When TaNbS5 [Imma] is calculated with DFT (r2SCAN) (remark: doubtful: the average over energy may be far from the value at the Fermi level itself, and can even change the other way), the density of states within about 0.4 eV of the Fermi energy is 0.377 states/eV per atom.